With MGGAC, we obtain for Mn4Fe2Pb3Ge3 [Pmmm] (1 + 1 superlattice) a magnetization M of 1.32 Bohr magnetons per atom.
With r²SCAN+D3(BJ), we obtain for Ga2AlInSe2S2 [P3m1] (1 + 1 superlattice) a formation energy from the elements of -0.77 eV atom⁻¹.
Calculations on LaAsTe [Pnma] with AM05 yield a computed electronic band gap of 0.00 eV.
Calculations on AlGaN2 [P3m1] (1 + 1 superlattice) with AK13 yield a hole eff. mass (directional harmonic avg.) of 0.771 m0.
Calculations on TaNbPd [P4/mbm] (1 + 1 superlattice) with TM yield a reflectance at 589 nm of 61.48 %, an index of refraction at 589 nm of 3.162, an index of refraction at 193 nm of 1.367 and an Im(ñ) at 193 nm of 2.090.
Calculations on Cr4AsP [P4/mmm] (1 + 1 superlattice) with DFT (LDA) (remark: not the ground state) yield a D(E) averaged from about 0.4 eV below to about 0.4 eV above EF of 1.413 states/eV per atom, a degree of spin polarisation around EF of 25.18 %, a largest on-site spin moment of 1.284 μ_B, a magnetocrystalline anisotropy energy (positive for an easy axis) of -0.004 meV per atom, a uniaxial magnetocrystalline anisotropy constant Ku (positive for easy axis) of -0.051 MJ/m³ and a mL (most magnetic element) of 0.002 μ_B.
Calculations on SmCoGe [P4/nmm] with MACE-MPA-0 (machine-learned potential) yield a formation energy from the elements of -0.62 eV atom⁻¹.
Calculations on Ti4CO2N [P4/mmm] (1 + 1 superlattice) with DFT-HSE06 yield a D(E) averaged from about 0.4 eV below to about 0.4 eV above EF of 0.388 states/eV per atom.
Calculations on Ag2AlFeCl6I2 [P1] (1 + 1 superlattice) with MACE-MPA-0 (machine-learned potential) (remark: doubtful: it relaxed to a cell whose proportions differ from the given one's by over 8%) yield a formation energy from the elements of -0.97 eV atom⁻¹.
With DFT-r2SCAN, we obtain for LuTaN2 [P63/mmc] a D(E) averaged from about 0.4 eV below to about 0.4 eV above EF of 0.023 states/eV per atom.
With DFT (LDA), we obtain for Cu2ScAlO4 [R-3m] (2 + 2 superlattice) a cell volume per atom of 10.9 Å3/atom.
Calculations on TiTaNbCo [F-43m] with DFT-HSE06 yield a computed electronic band gap of 0.00 eV.